Calculated properties

Within DD-PBE0 on HSE06 geometries, an Ir dopant on a Ti site in tetragonal strontium titanium oxide (net charge +1, spin quantum number 1, approx. C1 local symmetry) (remark: some of the distortion may be the host's own) is found to have a total spin-up minus spin-down population of the Ir atoms of 1.13 electrons, a total spin-up minus spin-down population of the O atoms of 0.85 electrons, a total spin-up minus spin-down population of the Sr atoms of 0.01 electrons and a total spin-up minus spin-down population of the Ti atoms of 0.01 electrons.